HSE06 run on monoclinic AgBi₂Se₃Cl (space group C2/m) finished: computed band gap = 0.86 eV
Ziman's formula (on r2SCAN's electron-phonon coupling, with PBEsol's spin-orbit correction) run on Sc2GaSn3 (space group Amm2), spin-orbit: if heavy finished: rise of the phonon-limited resistivity with temperature at 300 K = 0.353 % per K